DFT results

crystal, symmetry, case, theory, remark, result
BN, "P63/mmc, hexagonal", started as NiAs type, DFT-r2SCAN, doubtful: it includes the strain energy of another functional's geometry, total energy with respect to the P-6m2 structure 1969 meV/atom
SiGe3, C2/m, -, DFT-PBE, -, formation energy 0.01 eV atom⁻¹
O5SbTa, "I4mm, tetragonal", at 5 GPa, DFT (LDA), -, V/N 17.6 A^3/atom
delta-NW, -, -, DFT-PBEsol, -, density of states within about 0.2 eV of the Fermi energy 0.517 states/eV per atom; average Fermi velocity 7.013 10⁵ m/s